{"compound": "Ag2FeSnSe4", "space_group": "Pmn2_1", "system": "(110) surface, Sn termination above Se", "method": "r²SCAN+rVV10", "outward shift δz of outer Sn atoms with respect to mid-slab [Å]": 0.36}
{"compound": "Fe5Ga", "space_group": "Cmmm", "system": "(110) surface, half a plane of Ga termination above Fe", "method": "r2SCAN", "outward shift δz of outer Ga atoms with respect to mid-slab [Å]": -0.07}
{"compound": "Bi(TeO3)I", "space_group": "P2_1/c", "system": "(110) surface, O termination above O (out of TeO2), Te, TeO (out of TeO2) and O", "method": "r²SCAN+rVV10", "outward shift δz of outer O atoms with respect to mid-slab [Å]": -0.18}
{"compound": "Co3Ge2", "space_group": "R-3m", "system": "(10-11) surface, ending in CoGe over Ge", "method": "r2SCAN", "outward shift δz of outer Ge atoms with respect to mid-slab [Å]": 0.07, "outward shift δz of outer Co atoms with respect to mid-slab [Å]": -0.16}
{"compound": "double perovskite cesium sodium yttrium chloride", "system": "(110) surface, half a plane of Cl termination above Cs2NaYCl2", "method": "r²SCAN+rVV10", "outward shift δz of outer Cl atoms with respect to mid-slab [Å]": -0.12}
{"compound": "Sr2CaAg2Al7", "space_group": "R-3m", "system": "(01-12) surface, AgAl2 termination above Sr", "method": "r2SCAN", "outward shift δz of outer Ag atoms with respect to mid-slab [Å]": -0.18, "outward shift δz of outer Al atoms with respect to mid-slab [Å]": -0.17}
{"compound": "NiAs-type scandium monotelluride", "space_group": "P6_3/mmc", "system": "(10-11) surface, half a plane of Sc termination above Te", "method": "r²SCAN+rVV10", "outward shift δz of outer Sc atoms with respect to mid-slab [Å]": -0.56}
{"compound": "rucklidgeite (PbBi2Te4)", "space_group": "R-3m", "system": "(0001) surface, ending in Te over Bi", "method": "r²SCAN+rVV10", "outward shift δz of outer Te atoms with respect to mid-slab [Å]": -0.02}
{"compound": "ZrRh", "space_group": "Pnma", "system": "(001) surface, Zr termination above Rh", "method": "r2SCAN", "outward shift δz of outer Zr atoms with respect to mid-slab [Å]": -0.19}
{"compound": "lanthanum trifluoride (LaF3)", "space_group": "P6_3/mmc", "system": "(10-11) surface, F termination above 2 F", "method": "r2SCAN", "outward shift δz of outer F atoms with respect to mid-slab [Å]": -0.27}
{"compound": "TaMnFeAl", "space_group": "F-43m", "system": "(110) surface, TaMnFeAl termination above TaMnFeAl", "method": "r2SCAN", "outward shift δz of outer Ta atoms with respect to mid-slab [Å]": -0.09, "outward shift δz of outer Mn atoms with respect to mid-slab [Å]": 0.08, "outward shift δz of outer Fe atoms with respect to mid-slab [Å]": -0.16, "outward shift δz of outer Al atoms with respect to mid-slab [Å]": -0.07}
{"compound": "ordered Zr0.5Ti0.5N", "space_group": "R-3m", "system": "(0001) surface, half a plane of Ti termination above N", "method": "r2SCAN", "outward shift δz of outer Ti atoms with respect to mid-slab [Å]": -0.30}
{"compound": "Sc8Ru2Ga", "space_group": "Imm2", "system": "(010) surface, half a plane of Sc2Ga termination above Sc", "method": "r2SCAN", "outward shift δz of outer Ga atoms with respect to mid-slab [Å]": -0.24}
{"compound": "AlH2P3O10·2H2O", "space_group": "P2/c", "system": "(100) surface, H termination above H and 2 O", "method": "r²SCAN+rVV10", "outward shift δz of outer H atoms with respect to mid-slab [Å]": -0.36}
{"compound": "low-temperature Ni3Sn2", "system": "(101) surface, Sn termination above 2 Ni", "method": "r2SCAN", "outward shift δz of outer Sn atoms with respect to mid-slab [Å]": 0.01}
{"compound": "delafossite AgScO2", "space_group": "R-3m", "system": "(11-20) surface, ending in AgScO2 over AgScO2", "method": "r2SCAN", "outward shift δz of outer Ag atoms with respect to mid-slab [Å]": -0.15, "outward shift δz of outer Sc atoms with respect to mid-slab [Å]": -0.19, "outward shift δz of outer O atoms with respect to mid-slab [Å]": -0.06}
{"compound": "La3Mn4Sn4", "space_group": "Immm", "system": "(100) surface, ending in La3Mn4Sn4 over La3Mn4Sn4", "method": "r2SCAN", "outward shift δz of outer Mn atoms with respect to mid-slab [Å]": -0.10, "outward shift δz of outer Sn atoms with respect to mid-slab [Å]": 0.07}
{"compound": "Ag3PdF8", "space_group": "R-3m", "system": "(01-12) surface, ending in half a plane of Ag over F", "method": "r2SCAN", "outward shift δz of outer Ag atoms with respect to mid-slab [Å]": -0.23}
{"compound": "LaAgTeS", "space_group": "R-3m", "system": "(10-14) surface, AgS termination above LaTe", "method": "r²SCAN+rVV10", "outward shift δz of outer Ag atoms with respect to mid-slab [Å]": -1.18, "outward shift δz of outer S atoms with respect to mid-slab [Å]": 0.12}
{"compound": "Ba2YCu2CoO7", "space_group": "Pmmm", "system": "(011) surface, half a plane of O termination above CuO", "method": "r2SCAN", "outward shift δz of outer O atoms with respect to mid-slab [Å]": -0.30}
{"compound": "ordered In0.5Ga0.5Br2", "space_group": "P2/c", "system": "(010) surface, 2 Br termination above In", "method": "r²SCAN+rVV10", "outward shift δz of outer Br atoms with respect to mid-slab [Å]": -0.03}
{"compound": "Zr2Sb", "space_group": "I4/mmm", "system": "(001) surface, Zr termination above Sb", "method": "r2SCAN", "outward shift δz of outer Zr atoms with respect to mid-slab [Å]": -0.40}
{"compound": "purpurite (manganic phosphate)", "system": "(101) surface, 2 O termination above O", "method": "r²SCAN+U", "outward shift δz of outer O atoms with respect to mid-slab [Å]": -0.10}
{"compound": "BaMg4Si3", "space_group": "P4/mmm", "system": "(102) surface, Mg termination above Si", "method": "r2SCAN", "outward shift δz of outer Mg atoms with respect to mid-slab [Å]": -0.33}
{"compound": "CdAs2", "space_group": "I4122", "system": "(100) surface, ending in half a plane of Cd over As", "method": "r²SCAN+rVV10", "outward shift δz of outer Cd atoms with respect to mid-slab [Å]": -0.56}
{"compound": "C6H8Cl2CuN2", "space_group": "C2/m", "system": "(20-1) surface, Cl termination above 2 H", "method": "r²SCAN+rVV10", "outward shift δz of outer Cl atoms with respect to mid-slab [Å]": -0.03}
{"compound": "Sc4Ni2IrCu", "space_group": "R-3m", "system": "(0001) surface, half a plane of Cu termination above Sc", "method": "r2SCAN", "outward shift δz of outer Cu atoms with respect to mid-slab [Å]": -0.34}
{"compound": "TlAgTe", "space_group": "Pnma", "system": "(100) surface, Te termination above Ag", "method": "r²SCAN+rVV10", "outward shift δz of outer Te atoms with respect to mid-slab [Å]": 0.27}
{"compound": "K3ZnH5", "space_group": "I4/mcm", "system": "(101) surface, ending in half a plane of H over H and K", "method": "r2SCAN", "outward shift δz of outer H atoms with respect to mid-slab [Å]": -0.19}
{"compound": "ScAlO3 perovskite", "space_group": "Pnma", "system": "(121) surface, ending in O over 2 O, O and O", "method": "r2SCAN", "outward shift δz of outer O atoms with respect to mid-slab [Å]": -0.03}
{"compound": "stannite copper iron tin sulfide", "system": "(001) surface, half a plane of Cu termination above 2 S", "method": "r2SCAN", "outward shift δz of outer Cu atoms with respect to mid-slab [Å]": -1.10}
{"compound": "FeHfSbO6", "space_group": "P4_2nm", "system": "(100) surface, 3 O termination above FeHfSb", "method": "r²SCAN+U", "outward shift δz of outer O atoms with respect to mid-slab [Å]": 0.07}